First-principles data

An In atom (with a share of the trapped electrons; neighbours O at 2.08, 2.16 and 2.19 Å; H at 2.24 Å; nearest metal Zn at 2.56 Å; 1.97 Å from the defect) at an O vacancy with one H 3.7 Å away (charge -1; as H on metal; the missing O was bonded to 2 In and 2 Zn; the metals nearest to the vacant site are Zn at 1.8 Å, In at 2.0 Å, Zn at 2.3 Å, In at 2.7 Å and In at 3.4 Å) in amorphous In-Ga-Zn oxide (In:Ga:Zn = 5:1:6) was studied in DFT-r2SCAN (remark: not checked against measurements; a learned potential made the glass; it may ionize in a larger cell; metals trap two of the electrons, and in HSE06 such forms are almost never as stable as charge +1; without the cell's charged background, about 0.2 eV higher per unit of positive charge; with the core hole its sign may differ), where its initial-state contribution to the In 1s binding energy shift from the average over In atoms in the defect-free film equals -0.01 eV and its initial-state ΔBE(In 1s) vs. the same atom without the defect equals -0.31 eV.
An In atom (bonded to 4 O; to 5 O without the defect; 2.51 Å from the defect) at an O vacancy with one H 2.5 Å away (charge -1; as H on metal; the missing O was bonded to 4 In; the metals nearest to the vacant site are In at 1.9 Å, In at 2.0 Å, In at 2.5 Å, In at 2.7 Å and Ga at 3.6 Å) in low-density amorphous structure of InGaZnO4 at 5.53 grams per cubic centimetre was studied in DFT-r2SCAN (remark: not checked against measurements; a learned potential made the glass; metals trap two of the electrons, and in HSE06 such forms are almost never as stable as charge +1; includes a lasting rearrangement of the glass; without the cell's charged background, about 0.2 eV higher per unit of positive charge; with the core hole its sign may differ), where its initial-state contribution to the In 1s binding energy shift from the average over In atoms in the defect-free film equals 0.17 eV and its initial-state ΔBE(In 1s) vs. the same atom without the defect equals 0.24 eV.
An In atom (neighbours O at 2.07, 2.11, 2.21 and 2.24 Å; H at 1.75 Å; nearest metal Zn at 3.25 Å; 1.75 Å from the defect) at an O vacancy holding two H (charge 0; as two H on metals; the missing O was bonded to 4 In; nearest metals In at 2.1 Å, In at 2.3 Å, In at 2.4 Å, In at 2.8 Å and Zn at 3.7 Å) in amorphous InZnO_x (In/Zn = 2/1) was studied in DFT-r2SCAN (remark: not checked against measurements; a learned potential made the glass; with the core hole its sign may differ), where its initial-state contribution to the In 1s binding energy shift from the average over In atoms in the defect-free film equals 0.13 eV and its initial-state ΔBE(In 1s) vs. the same atom without the defect equals 0.14 eV.
An In atom (bonded to 5 O; to 6 O without the defect; 2.13 Å from the defect) at an O vacancy (charge 0; the missing O was bonded to 3 In and 1 Ga; nearest metals In at 2.0 Å, In at 2.1 Å, In at 2.1 Å, Ga at 2.3 Å and Ga at 4.0 Å) in amorphous InGaO_x (In/Ga = 2/1) was studied in DFT-r2SCAN (remark: not checked against measurements; a learned potential made the glass; it may ionize in a larger cell; with the core hole its sign may differ), where its initial-state contribution to the In 1s binding energy shift from the average over In atoms in the defect-free film equals 0.09 eV and its initial-state ΔBE(In 1s) vs. the same atom without the defect equals 0.39 eV.
Within DFT-r2SCAN, an In atom (bonded to 5 O; 2.98 Å from the defect) at interstitial H (charge -1; as a hydroxyl; nearest metals In at 2.6 Å, In at 2.7 Å, In at 2.8 Å, In at 2.8 Å and In at 2.9 Å) in amorphous In2O3 (remark: not checked against measurements; a learned potential made the glass; metals trap two of the electrons, and in HSE06 such forms are almost never as stable as charge +1; includes a lasting rearrangement of the glass; without the cell's charged background, about 0.2 eV higher per unit of positive charge; with the core hole its sign may differ) is found to have an initial-state contribution to the In 1s binding energy shift from the average over In atoms in the defect-free film of 0.09 eV and an initial-state ΔBE(In 1s) vs. the same atom without the defect of 0.01 eV.
An In atom (neighbours O at 2.15, 2.17, 2.21, 2.25 and 2.30 Å; H at 1.88 Å; nearest metal In at 3.07 Å; 1.88 Å from the defect) at an O vacancy holding one H (charge +1; as H on metal; the missing O was bonded to 3 In; nearest metals In at 1.9 Å, In at 2.0 Å, In at 2.1 Å, Zn at 3.5 Å and In at 3.5 Å) in amorphous InZnO_x (In/Zn = 5/1) was studied in DFT-r2SCAN (remark: not checked against measurements; a learned potential made the glass; without the cell's charged background, about 0.2 eV higher per unit of positive charge; with the core hole its sign may differ), where its initial-state contribution to the In 1s binding energy shift from the average over In atoms in the defect-free film equals 0.37 eV and its initial-state ΔBE(In 1s) vs. the same atom without the defect equals -0.01 eV.
Within DFT-r2SCAN, an In atom (with a share of the trapped electrons; neighbours O at 2.08, 2.16, 2.16 and 2.51 Å; nearest metal Ga at 2.71 Å; 1.9 Å from the defect) at an O vacancy (charge 0; the missing O was bonded to 2 In and 2 Ga; nearest metals In at 1.9 Å, Ga at 1.9 Å, Ga at 2.4 Å, In at 2.4 Å and In at 3.6 Å) in amorphous In-Ga-Zn-O (In:Ga:Zn = 2:3:1) (remark: not checked against measurements; a learned potential made the glass; with the core hole its sign may differ) is found to have an initial-state contribution to the In 1s binding energy shift from the average over In atoms in the defect-free film of 0.03 eV and an initial-state ΔBE(In 1s) vs. the same atom without the defect of -0.08 eV.
An In atom (bonded to 5 O; to 6 O without the defect; 2.56 Å from the defect) at an O vacancy holding two H (charge +2; as one H on metal and a hydroxyl; the missing O was bonded to 3 In and 1 Zn; nearest metals In at 2.1 Å, In at 2.1 Å, Zn at 2.5 Å, In at 2.6 Å and Zn at 3.2 Å) in amorphous In-Ga-Zn-O (In:Ga:Zn = 2:1:3) was studied in DFT-r2SCAN (remark: not checked against measurements; a learned potential made the glass; without the cell's charged background, about 0.2 eV higher per unit of positive charge; with the core hole its sign may differ), where its initial-state contribution to the In 1s binding energy shift from the average over In atoms in the defect-free film equals 0.71 eV and its initial-state ΔBE(In 1s) vs. the same atom without the defect equals 0.62 eV.
An In atom (bonded to 6 O; 3.61 Å from the defect) at an O vacancy (charge +2; the missing O was bonded to 2 In, 1 Ga and 1 Zn; nearest metals In at 2.3 Å, In at 2.3 Å, Ga at 2.3 Å, Zn at 2.4 Å and Ga at 3.6 Å) in amorphous In-Ga-Zn oxide (In:Ga:Zn = 3:2:1) was studied in DFT-r2SCAN (remark: not checked against measurements; a learned potential made the glass; includes a lasting rearrangement of the glass; without the cell's charged background, about 0.2 eV higher per unit of positive charge; with the core hole its sign may differ), where its initial-state contribution to the In 1s binding energy shift from the average over In atoms in the defect-free film equals 0.31 eV and its initial-state ΔBE(In 1s) vs. the same atom without the defect equals 0.44 eV.
Within DFT-r2SCAN, an In atom (bonded to 6 O; 3.81 Å from the defect) at an O vacancy holding two H (charge 0; as two H on metals; the missing O was bonded to 2 In and 2 Zn; nearest metals Zn at 1.9 Å, In at 2.4 Å, Zn at 2.6 Å, In at 2.8 Å and Zn at 3.0 Å) in amorphous In-Zn oxide (In:Zn = 1:2) (remark: not checked against measurements; a learned potential made the glass; with the core hole its sign may differ) is found to have an initial-state contribution to the In 1s binding energy shift from the average over In atoms in the defect-free film of -0.23 eV and an initial-state ΔBE(In 1s) vs. the same atom without the defect of 0.09 eV.
An In atom (with a share of the trapped electrons; neighbours O at 2.19, 2.23, 2.25 and 2.26 Å; nearest metal Ga at 2.61 Å; 1.61 Å from the defect) at an O vacancy (charge 0; the missing O was bonded to 1 In and 2 Ga; nearest metals In at 1.6 Å, Ga at 1.7 Å, Ga at 2.2 Å, Zn at 3.4 Å and Zn at 3.5 Å) in amorphous In-Ga-Zn-O (In:Ga:Zn = 2:1:1) was studied in DFT-r2SCAN (remark: not checked against measurements; a learned potential made the glass; with the core hole its sign may differ), where its initial-state contribution to the In 1s binding energy shift from the average over In atoms in the defect-free film equals 0.42 eV and its initial-state ΔBE(In 1s) vs. the same atom without the defect equals 0.39 eV.
An In atom (bonded to 5 O; to 6 O without the defect; 2.47 Å from the defect) at an O vacancy (charge 0; the missing O was bonded to 4 In; nearest metals In at 1.5 Å, In at 2.2 Å, In at 2.2 Å, In at 2.5 Å and In at 3.7 Å) in amorphous InGaO_x (In/Ga = 3/1) was studied in DFT-r2SCAN (remark: not checked against measurements; a learned potential made the glass; with the core hole its sign may differ), where its initial-state contribution to the In 1s binding energy shift from the average over In atoms in the defect-free film equals 0.75 eV and its initial-state ΔBE(In 1s) vs. the same atom without the defect equals 0.36 eV.